Simulation summary

r²SCAN run on wurtzite AlAs (P63mc), +1.2% uniaxial strain along [0001] finished: E_strain = 1.505 meV per atom, axial stress under uniaxial loading (tensile positive) = 1.770 GPa
PET-OMAD-S (machine-learned potential) run on Si5C (No. 187), -3% [1-100] uniaxial strain finished: E_strain = 6.538 meV per atom, axial stress under uniaxial loading (tensile positive) = -4.276 GPa
HSEsol run on La3Ga2 (I4/mmm), +3% biaxial strain in the (001) plane (remark: doubtful) finished: E_strain = 6.214 meV per atom
r²SCAN run on TiSi4TaC6 (No. 156), (10-10)-plane biaxial strain: +2.4%, cell clamped out of plane finished: E_strain = 20.17 meV per atom, half-trace of the in-plane stress tensor (compression negative) = 11.19 GPa
PET-OMat-S (machine-learned potential) run on Zr2Ti2GeSi (P4mm), +2% biaxial strain in the (001) plane, other dimensions held finished: E_strain = 12.36 meV per atom, half-trace of the in-plane stress tensor (compression negative) = 5.303 GPa
AM05 run on 4H-ZnS (P63mc), +2.4% uniaxial strain along [11-20] finished: E_strain = 3.149 meV per atom, axial stress under uniaxial loading (tensile positive) = 2.206 GPa
PET-OMat-S (machine-learned potential) run on Hf2N2Se (P63/mmc), +0.75% biaxial strain in the (0001) plane finished: E_strain = 1.798 meV per atom, half-trace of the in-plane stress tensor (compression negative) = 2.602 GPa
r²SCAN run on ordered In0.25Al0.75P0.5As0.5 (No. 115), -1% [110] uniaxial strain finished: E_strain = 0.565 meV per atom, axial stress under uniaxial loading (tensile positive) = -0.778 GPa
PBEsol run on Tl2HSeBr (No. 11), (001)-plane biaxial strain: -1.2% finished: E_strain = 0.578 meV per atom, half-trace of the in-plane stress tensor (compression negative) = -0.301 GPa
r²SCAN run on rock-salt CaO (Fm-3m), +2% biaxial strain in the (110) plane, other dimensions held finished: E_strain = 8.883 meV per atom, half-trace of the in-plane stress tensor (compression negative) = 5.252 GPa
PBEsol run on ordered Sc0.75Ga0.25N (No. 65), (010)-plane biaxial strain: -1.5% finished: E_strain = 6.753 meV per atom, half-trace of the in-plane stress tensor (compression negative) = -6.769 GPa
r2SCAN+D3(BJ)-ATM+SOC run on ZrHf2S6 (No. 8), -1% [100] uniaxial strain finished: E_strain = 0.688 meV per atom, axial stress under uniaxial loading (tensile positive) = -0.985 GPa